formula	symmetry	case	functional	remark	result
an adlayer of dmbd on Ru(10-15)	-	1.69 nm² cell, dmbd: 2,3-dimethylbutadiene	rev-vdW-DF2	-	work function Φ at 2.4 nm⁻² 3.76 eV; mean Bader charge per adsorbate at 2.4 per nm² -0.41 e; work function Φ at 3.0 nm⁻² 3.34 eV; mean Bader charge per adsorbate at 3.0 per nm² -0.52 e
TiSi2	Fddd	free-standing 1.21 nm diameter [100] nanowire, with a the shortest axis and c the longest, 39 atoms per repeat, as Ti13Si26	r²SCAN	this method missed its lab check on elements' work functions; partly reconstructed from the ideal cut	workfunction ϕ 4.18 eV
F/Mo(100) with 10.1 F atoms nm⁻² adsorbed on the originally clean surface	-	0.79 nm² cell	rev-vdW-DF2//r²SCAN+rVV10	r2SCAN+rVV10 missed its lab check on level shifts; r2SCAN+rVV10's magnetism here may be an artefact	vacuum level relative to the Fermi level 5.99 eV; Φ(modified) − Φ(unmodified) 1.63 eV
HCOO/Cu(111)	-	0.9 nm² cell	rev-vdW-DF2	-	work function Φ at 1.1 nm⁻² 4.88 eV; mean Bader charge per adsorbate at 1.1 per nm² -0.63 e; work function Φ at 2.2 nm⁻² 4.78 eV; mean Bader charge per adsorbate at 2.2 per nm² -0.62 e; work function Φ at 3.3 nm⁻² 4.72 eV; mean Bader charge per adsorbate at 3.3 per nm² -0.62 e
Rh	Fm-3m, cubic	free-standing (111) nanofilm (thickness 0.66 nm), 3 atomic layers, with 8 O atoms/nm² adsorbed in an ordered layer on the top face	RPBE on rescaled r²SCAN geometries	this method missed its lab check on elements' work functions	WF (avg. of top and bottom faces) 5.44 eV
F/Ir(111) with 3.9 F atoms nm⁻² adsorbed on the originally clean surface	-	0.76 nm² cell	RPBE//r²SCAN+rVV10	r2SCAN+rVV10 missed its lab check on level shifts	vacuum level relative to the Fermi level 6.45 eV; Φ(modified) − Φ(unmodified) 1.09 eV
initially bare W(110), after adsorbing 4.7 Cl per nm²	-	0.85 nm² cell	r²SCAN+rVV10	this method missed its lab check on level shifts	vacuum level relative to the Fermi level 4.40 eV; Φ(modified) − Φ(unmodified) -0.53 eV
initially bare Al(111), after adsorbing 14.5 N per nm²	-	0.83 nm² cell	r²SCAN+rVV10	a rebuilt layer, which a real surface needn't reach; this method missed its lab check on level shifts	vacuum level relative to the Fermi level 3.77 eV; Φ(modified) − Φ(unmodified) -0.42 eV